Simulation summary

## orthorhombic CaNi2AlGa in F222, orthorhombic
r²SCAN-L results
remark: doubtful: it includes the strain energy of another functional's geometry
mixing energy relative to CaNi2Ga2 and CaNi2Al2 in the I4/mmm structure: 3.193 meV/atom